Task: estimate the r²SCAN result for Y2TaNbO8 (P2).
Answer: lattice constant a 5.116 Å, lattice constant b 5.447 Å, lattice constant c 5.311 Å and β of the conventional cell 96.15 °

Q: What does r²SCAN give for Ag₂In₅ (C2/m)?
A: The formation energy is 0.04 eV per atom.

Task: estimate the AM05 result for PtPdGe2 (Pmc21).
Answer: density of states within about 0.2 eV of the Fermi level 0.243 states/eV per atom

Task: estimate the DFT-LDA result for neutral Ru on the Cu site in RuCuAl₄ (R3̄m) (24 atoms per supercell).
Answer: density of states within about 0.4 eV of the Fermi level 0.448 states/eV per atom

Task: estimate the PBE+D3(BJ) result for MoReS₄ (Pmma).
Answer: density of states within about 0.4 eV of the Fermi level 0.418 states/eV per atom

Task: estimate the PBE+D3(BJ) result for a two-dimensional (2D) nanosheet of HfSSe (P3m1) (1-layer).
Answer: electron affinity 4.97 eV

Q: What does MACE-MPA-0 (machine-learned potential) give for the (101̄0) face of LaNiZn (P6̄2m) (thickness t = 12.3 Å)?
A: The surface energy is 1.04 J/m².

Task: estimate the GGA-PBE result for strontianite (strontium carbonate) (Pnma).
Answer: formation energy -2.32 eV per atom
When it is measured, the formation enthalpy is -1220.1 kJ/mol (298 K).

Q: What does r²SCAN give for C substituting for N (site 3 of 4) in Si2GeN4 (P21/m) (1 in 16) (remark: doubtful: it includes the strain energy of another functional's geometry)?
A: The substitution energy is 3.12 eV.

Task: estimate the rSCAN result for MgZn3O4 (Pm) (remark: doubtful: it includes the strain energy of another functional's geometry).
Answer: formation energy -2.00 eV per atom

Q: What does GGA-PBE give for In2AlAsSb2 (P3m1)?
A: The lattice constant a is 4.480 Å, the lattice constant c is 10.97 Å, the density is 5.005 g/cm³, the mean distance to the nearest neighbour is 2.688 Å and the shortest distance between two atoms is 2.661 Å.

Q: What does PBE+D3(BJ) give for Bi substituting for Se (site 2 of 5) in Hf₂Sn₂S₃Se₅ (Pm) (1 out of 10)?
A: The calculated gap between filled and empty levels is 0.000 eV.

Task: estimate the MACE-MPA-0 (machine-learned potential) result for As substituting for N (site 1 of 2) in TaNbN (P31m) (1 out of 9).
Answer: substitution energy 4.22 eV

Task: estimate the GGA-PBEsol result for NaAgLi₂S₂ (P4̄m2).
Answer: calculated band gap 1.48 eV

Q: What does GGA-PBEsol give for neutral Li in an interstitial position in Cu₄NH (P4̄2m) (+1.2% biaxial strain in the (001) plane, 24-atom supercell)?
A: The largest shift of a host atom is 0.612 Å.

Task: estimate the PBE+D3(BJ) result for the (100) face of BaCdSbF (P4/nmm) (thickness t = 7.0 Å).
Answer: ionization energy 3.20 eV

Task: estimate the GGA-PBE result for the (112̄0) face of HfWN₂ (P6̄m2) (thickness t = 5.8 Å).
Answer: density of states within about 0.2 eV of the Fermi level 0.614 states/eV per atom

Task: estimate the rev-vdW-DF2 result for neutral Si on the Sn site (site 1 of 2) in a sheet of ordered Sn₀.₇₅Si₀.₂₅S₂ (24 atoms per supercell).
Answer: electron affinity 5.76 eV

Task: estimate the GGA-PBEsol result for the (11-20) surface of CaMgTe2 (P3m1) (7.1 Å film).
Answer: ionization energy 5.29 eV

Q: What does GGA-PBEsol give for Al substituting for Si in Ni2SiO4 (Fd-3m) (1 in 4)?
A: The substitution energy is 0.32 eV.

Q: What does r²SCAN give for the (010) face of Zr₄CN₃ (C2/m) (thickness t = 6.5 Å) (remark: doubtful: it includes the strain energy of another functional's geometry)?
A: The surface energy is 3.05 J/m².

Q: What does MS2 give for W substituting for Nb in Li₂NbBiO₆ (R3̄) (1 out of 4) (remark: doubtful: it includes the strain energy of another functional's geometry)?
A: The substitution energy is 0.92 eV.

Q: What does GGA-PBE give for a (110)-oriented film of magnesium oxide (t ≈ 10 Å, outermost Mg atoms replaced with Ni)?
A: The work function is 5.58 eV.

Task: estimate the GGA-PBE result for neutral O in an interstitial position in TiTaC₂ (R3̄m) (28 atoms per supercell).
Answer: density of states within about 0.4 eV of the Fermi level 0.284 states/eV per atom

Q: What does GGA-PBEsol give for In₄BrClI₂ (Cm)?
A: The density is 5.362 g/cm³, the mean distance to the nearest neighbour is 3.062 Å, the lattice constant a is 15.29 Å, the lattice constant b is 4.540 Å, the lattice constant c is 9.151 Å and the β of the conventional cell is 126.1 °.

Task: estimate the RPBE result for the (100) face of KCdSb (P4/nmm) (thickness t = 11.9 Å).
Answer: electron affinity 2.80 eV

Q: What does PBE+D3 give for Ge substituting for In in beta-indium monoselenide (1 out of 16) (remark: doubtful: it includes the strain energy of another functional's geometry)?
A: The substitution energy is 1.21 eV.

Task: estimate the PET-MAD-S 1.6 (machine-learned potential) result for ZrTiN (Pmn2₁).
Answer: bulk modulus 182 GPa

Q: What does PET-OMAD-S (machine-learned potential) give for neutral Sn on the Ge site (site 2 of 4) in ordered Sn₀.₂₅Si₀.₂₅Ge₀.₅ (P1) (32-atom simulation cell, with respect to the elemental phases)?
A: The formation energy is 0.28 eV.

Q: What does SevenNet-l3i5 (machine-learned potential) give for a neutral As-site vacancy (site 2 of 2) in Ga₂Al₂SbAs₃ (Amm2) (48-atom simulation cell, with respect to the elemental phases)?
A: The formation energy is 2.97 eV.

Task: estimate the r2SCAN+SOC result for Pb substituting for Ti (6-fold site) in epsilon-titanium monoxide (dopant: Pb, 11.1%).
Answer: density of states within about 0.4 eV of the Fermi level 0.205 states/eV per atom

Q: What does GGA-PBE give for HfZrCN (R3m)?
A: The density of states within about 0.4 eV of the Fermi level is 0.231 states/eV per atom.